Calculated properties

Formula & Symmetry & Functional & Result \\
\hline
Zn3TeS2 & No. 9 & r2SCAN & nearest neighbours (Zn–S) 2.34 Å; nearest neighbours (Zn–Te) 2.59 Å \\
Ba6Co2ON6 & R-3 & r2SCAN & nearest neighbours (Co–N) 1.72 Å; nearest neighbours (Ba–O) 2.69 Å \\
ZrP2S7 & No. 70 & r2SCAN+rVV10 & nearest neighbours (P–S) 2.01 Å; nearest neighbours (Zr–S) 2.64 Å \\
Ti5CN4 & No. 166 & r2SCAN & nearest neighbours (Ti–N) 2.11 Å; nearest neighbours (Ti–C) 2.12 Å \\